Task: estimate the PBEsol result for a neutral oxygen-site vacancy (VO) in CaY2AlO in No. 123 (30 atoms per supercell).
Answer: density of states N(E) averaged over approximately E_F ± 0.4 eV 0.520 states/eV per atom

Q: What does HSE06 give for Cd2Hg3ZnS6 in P3m1?
A: The calculated widest DOS gap near the Fermi level E_F is 1.160 eV and the calculated highest occupied to lowest unoccupied eigenvalue gap is 1.160 eV.

Task: estimate the LDA result for a neutral sulfur-site vacancy (VS) (site 4 of 4) in ZrWMo2S8 in No. 187 (36 atoms per supercell).
Answer: density of states N(E) averaged over approximately E_F ± 0.4 eV 0.207 states/eV per atom

Task: estimate the MACE-MPA-0+D3(BJ) (machine-learned potential) result for yttrium incorporated on the lanthanum sublattice (YLa) in La2PbI2 in No. 164 (1-in-14 replacement).
Answer: substitution energy 0.3 eV